Task: estimate the DFT-r2SCAN result for low-density amorphous InGaZnO₄ (5.53 g/cm³) with an O vacancy (remark: a learned potential made the glass; not checked against measurements).
Answer: sample-to-sample standard deviation of the long-range migration barrier out of the deepest site, charge state +2 0.18 eV